| crystal | symmetry | theory | formation energy per atom [eV/atom] |
|---|---|---|---|
| LuFe<sub>4</sub>Si<sub>2</sub> | Cmmm | r2SCAN meta-GGA | -0.29 |
| VMoCoAgZnSi | P1 | r2SCAN meta-GGA | -0.22 |
| Pt<sub>4</sub>Au<sub>5</sub>P | P-42m | r2SCAN meta-GGA | -0.12 |
| ScZnIn | F-43m | r2SCAN meta-GGA | -0.42 |